Simulation summary

1. decomposition of adsorbed CHCCHCO to adsorbed CHCCH and adsorbed CO on the Rh(100) surface: RPBE//rev-vdW-DF2 (remark: not checked against measurements) ΔrE for separately adsorbed species -0.71 eV